Calculated properties

| formula | case | functional | remark | XPS chemical shift of Co 2p3/2 from the substrate component [eV] |
|---|---|---|---|---|
| clean Co(0001) | surface Co atom (bonded to 9 Co, and to Cl of the adsorbate; 0.1 Å above the adsorbate-free surface's top heavy atom; one of 5 alike) beside reacted SiCl4 (split into Cl2Si (on Co) and 2 × Cl (on Co)), coverage 1.19 per nm² | RPBE ΔSCF on r2SCAN+rVV10 geometries | its lab check passed, but had no case like this; other products may be lower; about the mean of a spin-split line | -0.20 |